We ran r²SCAN+rVV10 on the etch step (*Si)GeHCl2 + HCl(g) → *SiH + GeHCl3(g) (HCl breaking the last Ge-Si back bond) on H-terminated Si(111) (one H per surface Si atom) (1.15 nm² cell) and found that its Ge-Cl distance at the transition state (a bond that the reaction forms) is 2.68 Å, its Si-H distance at the transition state (a bond that the reaction forms) is 1.75 Å, its scissile Cl–H bond length in the transition structure is 1.80 Å, its scissile Ge–Si bond length in the transition structure is 2.73 Å and its lower bound on the wavenumber of the unstable (imaginary) mode at the TS is 791 cm^-1.

When bond scission in SiHBr* yielding SiBr* + H* on hexagonal MoSi2(10-11) terminated by Si atoms is calculated with harmonic transition-state theory on RPBE//rev-vdW-DF2, the log10 of the forward rate constant in s⁻¹ at 200 °C is 13.0, the log10 of the forward rate constant in s⁻¹ at 300 °C is 13.1, the log10 of the forward rate constant in s⁻¹ at 400 °C is 13.1 and the log10 of the backward rate constant in site⁻¹ s⁻¹ at 300 °C and unit coverages is 8.3.

We ran ωB97M-V/SMD//B3LYP-D4 on the third intermediate in the aqueous cleavage of the Si-O bond of Si(OSiH3)F2-OSiH3 (a cluster model of SiO2) by HF (6 further explicit waters, etchant at 1 mol/L, associative path; at this point: adduct) and found that its Si-O WBO (bond to leaving group) is 0.39, its intrinsic atomic orbital partial charge on the central silicon atom is 1.94 e and its IAO charge on the leaving O is -0.85 e.

When the reaction [C4H10O3P]* + HfCl4 → Cl* + [C4H10O3P]HfCl3* at a full inhibitor layer of butylphosphonic acid (bound by BuPO3H2 → PC4H10O3* + ½ H2; 5.4 per nm²) on bare Cu(111) (1.48 nm² cell) is calculated with rev-vdW-DF2//r²SCAN+rVV10 (remark: not checked against measurements; includes a rearrangement of the surface), the ΔEr for forming the adsorbed products from the non-interacting reactants is 0.22 eV.

We ran rev-vdW-DF2 on substitutional Zn at a lattice site 4.0 Å below the ferromagnetic Co(0001) surface (remark: this method missed its lab check on pure metals) and found that its substitution energy of Zn for Co relative to solid Zn and ferromagnetic bulk Co is 0.15 eV.

When an In atom (neighbours O at 2.02, 2.11, 2.13, 2.15 and 2.18 Å; nearest metal In at 3.10 Å; 4.56 Å from the defect) at interstitial H (charge 0; as H on metal; nearest metals Zn at 1.7 Å, Zn at 2.3 Å, Zn at 2.9 Å, Ga at 3.1 Å and In at 3.4 Å) in InGaZnO4 (amorphous, low density, 5.24 g/cm³) is calculated with LAK on r²SCAN geometries (remark: a learned potential made the glass; this form is never the stable one in HSE06), the s-projected atomic spin population (PAW sphere) is 0.000 electrons, the p contribution to the atom's net spin in its projector augmented-wave (PAW) sphere is 0.003 electrons and the d spin density integrated over the atom's PAW sphere is 0.002 electrons.

When the reaction Si-H + CH3OH → Si-OCH3 + H2 of one molecule with one Si-H bond in hydrogenated amorphous silicon carbonitride (SiCN:H) with 39% H (modelled as Si36N22C28H54) (at one 1.5 Å bond picked as typical, with the attacked Si bonded to 1 H, 1 N and 2 C, and the leaving H to 1 Si, with the molecule beside it, before it reacts) is calculated with r²SCAN+rVV10 (remark: the glass is a bond-switching model), the interatomic distance from the attacked Si center to the leaving-group H is 1.49 Å, the internuclear distance r between the attacked silicon and the oxygen of the attacking molecule is 3.96 Å, the separation between the incoming molecule's O and the transferred H is 0.97 Å and the distance d between the departing hydrogen and the hydrogen being transferred is 1.84 Å.

We ran optB88-vdW//r²SCAN+rVV10 on the reaction HfCl4 → HfCl3* + Cl* (opening one of the surface's Si-O bonds) on amorphous SiO2 surface with 4.1 F atoms per nm² (1.45 nm² cell) (remark: not checked against measurements; one patch of a glass that a learned potential made; the slab has a lower form) and found that its ΔEr for forming the adsorbed products from the non-interacting reactants is -0.73 eV.

We ran r²SCAN+rVV10 with HSE06 band edges + a hydrogenic model with r²SCAN's band mass on lithium in an interstitial position (Li_i) in CdI2-type hafnium disulphide (in the growth that favours it most, with chemical potentials relative to the elements of -1.66 eV for Li) (remark: a lower state may be missing; not checked against measurements) and found that its ΔEf(q = 0) with the Fermi energy at the VBM is 0.18 eV.

When the vacancy-vacancy pair (Va_B–Va_N) in boron nitride (BN) (F-43m, no. 216) (charge -1, spin 1/2, about Cs symmetry, nucleus: N with 3 B at 1.51 to 1.52 Å, with the most spin) is calculated with PBEsol on HSE06 geometries, the ¹⁴N Fermi contact hyperfine constant is 36.9 MHz, the b(¹⁴N) in A∥ = a + 2b is 23.8 MHz, the CQ(¹⁴N) is 0.84 MHz and the net spin within the atom's Voronoi cell is 0.452 electrons.

When wurtzite ZnO with Mg on 16.7% of the cation sites ((0001) film at -2% biaxial strain, one quasi-random Zn40Mg8O48 cell) is calculated with PBEsol (remark: not checked against measurements), the cell parameter a is 3.172 Å and the unit-cell dimension along the c axis is 5.302 Å.

When a pair of neutral Ge and Mo atoms in vacuum (lowest electronic state found, relative to the separate atoms) is calculated with scalar-relativistic ωB97M-V (remark: not checked against measurements), the interatomic potential at 0.3 Å is 8508.4 eV, the interatomic potential at 0.35 Å is 5724.4 eV, the interatomic potential at 0.4 Å is 3959.4 eV, the interatomic potential at 0.45 Å is 2846.4 eV, the interatomic potential at 0.5 Å is 2098.9 eV and the interatomic potential at 0.6 Å is 1104.9 eV.

When the reaction Ru(acac)3* → Ru(CH3C(O)CHC(CH2)O)(acac)2* + H* on Ru(0001) (acac: acetylacetonate) is calculated with r²SCAN+rVV10//rev-vdW-DF2 (remark: this method puts whole depositions too far uphill; an adsorbed state has a lower form, perhaps behind a barrier; close to its periodic image, so may depend on the cell's size), the reaction energy for separately adsorbed reactants and products is -2.33 eV.

When the vapor-phase conversion of HfCl4 and Si2H6 into HfHCl3 and SiH3SiH2Cl by exchange of ligands is calculated with r²SCAN-D4//ωB97X-D3(BJ) (remark: not checked against measurements), the heat of reaction ΔH at 298 K is 119.2 kJ mol⁻¹.

When the recoil ejection of SiF from the surface of β-Si3N4(0001) with 6.0 F and 6.0 NH per nm² (kick along the outward normal to the group SiF as a whole, which has 3 Si-N bonds to the surface and whose Si lies 1.28 Å below the highest atom, 1.50 nm² cell at 0 K) is calculated with r²SCAN molecular dynamics (remark: not checked against measurements), the estimated asymptotic outward kinetic energy of SiF(NH) for an initial recoil energy of 21.86 eV is 0.67 eV and the estimated asymptotic outward kinetic energy of SiF for an initial recoil energy of 23.5 eV is 3.33 eV.

When the reaction [C2H5O]* + MoO2Cl2 → Cl* + [C2H5O]MoO2Cl at a full inhibitor layer of ethanol (bound by EtOH + OH* → C2H5O* + H2O; 4.7 per nm²), less one molecule per cell, on amorphous Ta2O5 with 4.7 OH/nm² (1.27 nm² cell, gas at 10 Pa) is calculated with transition-state theory on ωB97M-V//r²SCAN+rVV10 (remark: not checked against measurements; no saddle was found; one patch of a glass that a learned potential made; the products lie above the transition state; the slab has a lower form; with estimated vibrations), the log10 of the probability of reaction per gas-surface collision at 400 °C is -0.5.

When one NH3 molecule in Si4O5N2 in non-crystalline form is calculated with transition-state theory on PBE0-D3(BJ) on r²SCAN+rVV10 geometries (remark: not checked against measurements; a learned potential made the glass; may hold only below about 10^-3 Pa; uncertain by an order of magnitude or more; a real film may be far more permeable; in some cells a lower path may be missing, or one of the path's saddles is unconfirmed, so the barrier may be too low), the lg P at 25 °C (permeability P in mol/(m·s·Pa), dilute permeant, median over 5 cells) is -33.9.

We ran r2SCAN on W at the Mo/TiN coincidence phase boundary, (110) plane of Mo against the N-terminated (111) plane of TiN (one solute atom per 0.98 nm², matched at 14:13 surface cells, rotated by 0.8°, TiN strained by 0.2% and -2.7%) (remark: not checked against measurements; an idealized interface, with no sites tried inside the TiN) and found that its E_seg at the most favorable segregation site, relative to a substitutional site in bulk Mo (negative if bound) is 0.01 eV.

When a Cl atom (in Cl3MoO; bonded to Mo, and to Ir of the surface; Cl-Mo 2.38 Å, Cl-surface Ir 2.42 Å) of reacted MoOCl4 (split into Cl3MoO (on Ir) and Cl (on Ir)) on bare Ir(111) (coverage 0.98 per nm²) is calculated with r²SCAN+rVV10 (remark: other products may be lower), the height along the surface normal, measured from the adsorbate-free slab's topmost heavy atom is 2.5 Å.

We ran LC-ωPBE-D3(BJ)/SMD//B3LYP-D4 with no outer waters and a literature proton hydration energy on the aqueous half-reaction [MoO3(OH)]⁻ + 2 H2O + e⁻ ⇌ [MoO(OH)5]²⁻ (remark: the same calculation in ωB97M-V/SMD missed its lab check; the method's mean absolute error on like measurements is 0.44 V) and found that its standard potential E° vs. SHE is -1.50 V.

We ran HISS on V_N near the Al2O3/GaN(0001) interface (6.1 Å into the GaN from interface 2, the N face, (000-1), of GaN against Al2O3, at a site bonded to 4 Ga) (remark: one site in one model; the same calculation in HSE06 missed its lab check) and found that its disproportionation energy U_eff for 2 D^q → D^(q+1) + D^(q−1), q = +1 is 2.44 eV and its disproportionation energy U_eff for 2 D^q → D^(q+1) + D^(q−1), q = 0 is 0.07 eV.

We ran LDA on Y- and Nb-codoped o-Hf0.5Zr0.5O2 (Pca2₁), Y at 12.5% and Nb at 12.5% of the cation sublattice (stress-free, one quasi-random Hf12Zr12Y4Nb4O64 cell, uniform polarization reversal with the polar and spacer layers swapping roles) (remark: not checked against measurements) and found that its energy difference between the reversed and initial states at fixed dopant positions is -6.2 meV per formula unit and its spontaneous polarisation along c, taken as half the switched charge is 55.9 μC/cm2.

When cleavage of acac* into CH3C(O)CC(CH3)O* and H* on Al/Ni-terminated NiAl(110) (acac: acetylacetonate) is calculated with RPBE//rev-vdW-DF2 (remark: not checked against measurements), the reaction energy for separately adsorbed reactants and products is 0.21 eV.

When oxygen vacancy (V_O) close to the interface between amorphous Al2O3 and amorphous InGa3Zn2O8 (6.5 Å into the amorphous InGa3Zn2O8 from interface 2, at a site bonded to 1 Ga + 2 In + 1 Zn) is calculated with r2SCAN (remark: one site in one model; a nearby site is lower; a lower state of another sort isn't counted; not converged with the cell's size; a lower structure may be missing; the same calculation in HSE06 missed its lab check), the disproportionation energy U_eff for 2 D^q → D^(q+1) + D^(q−1), q = +1 is -1.37 eV.

We ran CCSD(T)//ωB97X-D3(BJ) on electron-impact ion-pair formation from gas-phase BH(NH3) giving B(NH3)⁺ and H⁻ (remark: not checked against measurements; a ground state's spin is unsure; spin-contaminated) and found that its Eth (thermochemical, 0 K) is 8.62 eV.

We ran r²SCAN+rVV10 on (111)-oriented polar orthorhombic Hf0.5Zr0.5O2 (space group Pca2_1) between short-circuited (0001)-oriented cobalt electrodes (6 cation planes thick, ordered alloy, hcp Co strained to fit the film, abrupt single-domain model, polarization counted from cubic fluorite) (remark: not checked against measurements) and found that its zero-field out-of-plane polarisation of the structure at the film centre, referenced to the cubic fluorite phase is 31.5 μC/cm2, its electric displacement at the centre of the film is 31.5 μC/cm2, its out-of-plane strain at the film center relative to bulk with the same in-plane lattice parameters is 0.0 % and its avg. out-of-plane polar cation–anion offset (bulk) is 0.17 Å.

We ran ωB97X-D3(BJ) on gaseous IrClBr (name: bromochloroiridium) and found that its zero point energy (ZPE) is 0.051 eV.

When an O atom (bonded to 3 In and 1 Zn; 2.89 Å from the defect) at an O vacancy (charge 0; the missing O was bonded to 4 In; nearest metals In at 1.6 Å, In at 2.0 Å, In at 2.2 Å, In at 2.6 Å and Ga at 3.7 Å) in amorphous In-Ga-Zn oxide (In:Ga:Zn = 4:1:1) is calculated with LAK on r²SCAN geometries (remark: such values missed their lab check; a learned potential made the glass; it may ionize in a larger cell), the nuclear quadrupole coupling constant C_Q of ¹⁷O is 1.25 MHz.

We ran ωB97M(2)//PBE0-D3(BJ) on the gas-phase reaction Ti(C5Me5)F3 → Ti(C5Me5)F2 + F and found that its bond dissociation energy at 298 K (as an enthalpy) is 540.9 kJ mol⁻¹.

We ran RPBE//rev-vdW-DF2 on adsorbed O atom on C6H6-precovered Mo(110), C6H6 precoverage 1.7 × 10¹⁴ cm⁻² (1.75 nm² cell) (remark: the same calculation in rev-vdW-DF2 missed its lab check on clean surfaces) and found that its formation energy w.r.t. H2O(g) + H2(g) is -1.42 eV.

We ran one-shot HSE06 on r²SCAN+rVV10 orbitals and geometries on a Pca2_1 HfO2 (110) slab in vacuum (8 cation layers) (polar axis c, with 2 × (O replaced by 2 F) on each face per 36 Å² cell) (remark: not checked against measurements; the k-mesh can miss a band edge) and found that its χ (bulk CBM, two-surface average) is 4.21 eV.

When antipolar Pbca-ZrO2 with 6.25% of the host cations replaced by scandium and 1.56% of the oxygen sites left vacant to compensate (clamped to the polar phase's (111) plane at +2% biaxial strain, in its own lowest orientation, one quasi-random Zr30Sc2O63 cell) is calculated with r2SCAN (remark: not checked against measurements), the pseudocubic lattice parameter, shortest axis is 5.094 Å, the middle pseudocubic lattice parameter is 5.154 Å and the longest pseudocubic lattice parameter is 5.300 Å.